At the mBJ level, tetragonal Nb1 O8 Ta1 Y2 (space group I-4) ((1,1) superlattice) shows a photon energy at which the absorption coefficient reaches 10 μm⁻¹ of 5.042 eV, a 589 nm reflectivity of 12.10 %, a refractive index at 589 nm of 2.067, an extinction coefficient k at 589 nm of 0.000, a refractive index at 193 nm of 2.586 and an extinction coefficient k at 193 nm of 0.683.